| Compound | Case | Theory | Remark | Result |
|---|---|---|---|---|
| H2 on I-precovered Ir(111) (5.8 I/nm²) | 1.03 nm² cell | rev-vdW-DF2 | an adsorbed state may be short-lived; only a state on top of the layer, and a chemisorbed one may have been missed | q_ads (Bader) -0.02 e; change in work function due to adsorption -0.01 eV; highest harmonic wavenumber of the adsorbate 4212 cm-1 |
| CH3C(C)CHCC on Ru(0001) | - | rev-vdW-DF2 | - | q_ads (Bader) -1.13 e; work function change upon adsorption at one adsorbate per 1.02 nm² -0.66 eV; highest harmonic wavenumber of the adsorbate 3026 cm-1 |
| AlH3(NMe3) adsorbed on hydroxylated α-Al2O3(0001), with 15.3 bridging OH per nm² | coverage 0.73 per nm², intact | r2SCAN+rVV10 | - | adsorbate net charge from Bader analysis 0.10 e; adsorption-induced vacuum level shift -0.32 eV |
| CH2CC on Mo(321) | - | rev-vdW-DF2 | - | q_ads (Bader) -1.45 e; work function change upon adsorption at one adsorbate per 1.11 nm² 0.00 eV; highest harmonic wavenumber of the adsorbate 3023 cm-1 |
| Et2O adsorbed on α-cristobalite SiO2(101) with 4.9 single silanols per nm² | coverage 0.61 per nm², intact | r2SCAN+rVV10 | - | adsorbate net charge from Bader analysis 0.05 e; adsorption-induced vacuum level shift -0.28 eV |
| OH(ad) on a Rh(111) slab preloaded with 1.9 acac ligands per nm² | 1.57 nm² cell, acac: acetylacetonate | rev-vdW-DF2 | - | q_ads (Bader) -0.41 e; change in work function due to adsorption 0.01 eV; highest harmonic wavenumber of the adsorbate 3388 cm-1 |
| SiMe4 adsorbed on bare rutile TiO2(110) | coverage 0.87 per nm², intact | r2SCAN+rVV10 | - | adsorbate net charge from Bader analysis 0.06 e; adsorption-induced vacuum level shift -0.53 eV |
| cyclo[CH(SiCl2)CHCHCHCH] adsorbed on Si-terminated C49-TiSi2(021) (axes a < c < b) | - | rev-vdW-DF2 | - | q_ads (Bader) -1.28 e; work function change upon adsorption at one adsorbate per 1.36 nm² -0.04 eV; highest harmonic wavenumber of the adsorbate 3111 cm-1 |